{"formula": "Hf2WSi2 (100)", "sg": "P4/mbm", "case": "6.6 Å thick", "xc": "HSE06", "calculated band gap [eV]": 0.00}